According to r2SCAN+rVV10, the reaction N-H* + Ru(tmm)(CO)3 → N-Ru(CO)3(tmm·H)* (Ru(tmm)(CO)3 = tricarbonyl(trimethylenemethane)ruthenium) at a full inhibitor layer of hexafluoroacetylacetone (enol) (bound by Hhfac + NH2* → C5HO2F6* + NH3; 1.7 per nm²), less one molecule per cell, on amorphous Si3N4 with 4.3 NH2 and 4.3 NH per nm² (1.16 nm² cell) (remark: one patch of a glass that a learned potential made; the slab has a lower form) has a Bader charge of the reacting N atom at the transition state of -1.58 e, a Bader charge of the reacting H atom at the transition state of 0.40 e, a Bader charge of the reacting Ru atom at the transition state of 0.93 e and a Bader charge of the reacting C atom at the transition state of -0.12 e.